Simulation summary

zinc blende GaN with Sr on 8.33% of the cation sites and Sn on 8.33% of the cation sites, stress-free, one quasi-random Ga40Sr4Sn4N48 cell
functional: r²SCAN+rVV10
ECN(N): 3.7
average bond length of N: 1.968 Å

zinc- and titanium-codoped wurtzite GaN, with 4.17% and 4.17% of cation sites occupied, respectively, zero external stress, random alloy modelled by one Ga44Zn2Ti2N48 SQS
functional: r²SCAN+rVV10
ECN(N): 4.0
average bond length of N: 1.946 Å

polar orthorhombic (Pca21) HfO2 with Ta on 12.5% of the cation sites and N on 6.25% of the anion sites, stress-free, one quasi-random Hf28Ta4O60N4 cell
functional: r²SCAN+rVV10
ECN(N): 3.8
average bond length of N: 2.098 Å

w-Al0.67Sc0.33N with 18.8% Hf and 6.25% compensating vacancies on the cation sublattice, zero external stress, random alloy modelled by one Al20Sc16Hf9N48 SQS
functional: r²SCAN+rVV10
ECN(N): 3.8
average bond length of N: 2.017 Å

zinc blende Al0.83Sc0.17N doped with 50% Ga on the cation sites, zero external stress, random alloy modelled by one Ga24Al16Sc8N48 SQS
functional: r²SCAN+rVV10
ECN(N): 3.9
average bond length of N: 1.947 Å

zinc- and vanadium-codoped wurtzite AlN, with 8.33% and 4.17% of cation sites occupied, respectively, zero external stress, random alloy modelled by one Al42Zn4V2N48 SQS
functional: r²SCAN+rVV10
ECN(N): 3.9
average bond length of N: 1.891 Å

zinc- and hafnium-codoped wurtzite AlN, with 16.7% and 16.7% of cation sites occupied, respectively, (0001) film, εxx = εyy = -1%, single SQS cell (Al32Zn8Hf8N48)
functional: r²SCAN+rVV10
ECN(N): 3.8
average bond length of N: 1.927 Å

zinc blende Al0.67Sc0.33N doped with 50% Ga on the cation sites, zero external stress, random alloy modelled by one Ga24Sc16Al8N48 SQS
functional: r²SCAN+rVV10
ECN(N): 3.9
average bond length of N: 1.981 Å

wurtzite GaN with Zn on 8.33% of the cation sites and Zr on 8.33% of the cation sites, (0001) film at -2% biaxial strain, one quasi-random Ga40Zn4Zr4N48 cell
functional: r²SCAN+rVV10
ECN(N): 4.0
average bond length of N: 1.945 Å

Mg+Ti co-substituted AlN in the zinc blende structure (cation site fractions: Mg 4.17%, Ti 4.17%), zero external stress, random alloy modelled by one Al44Mg2Ti2N48 SQS
functional: r²SCAN+rVV10
ECN(N): 4.0
average bond length of N: 1.897 Å

Mg-Ta co-doped h-BN-like AlN (25% Mg, 12.5% Ta of cation sites), constrained to be planar, in-plane lattice fixed to that of wurtzite (0001) at +3% biaxial strain, one Al30Mg12Ta6N48 special quasirandom structure
functional: r²SCAN+rVV10
ECN(N): 4.2
average bond length of N: 1.953 Å

zinc- and tungsten-codoped wurtzite GaN, with 12.5% and 4.17% of cation sites occupied, respectively, zero external stress, random alloy modelled by one Ga40Zn6W2N48 SQS
functional: r²SCAN+rVV10
ECN(N): 3.9
average bond length of N: 1.948 Å